Formula	Symmetry	Method	Γ-point frequency of the computational cell's topmost phonon branch [cm⁻¹]	RbK4F5–RbCs4F5 mixing energy (C2/m endmembers as reference) [meV/atom]
Cs1 F5 K3 Rb1	Cm	r2SCAN	253.9	14.38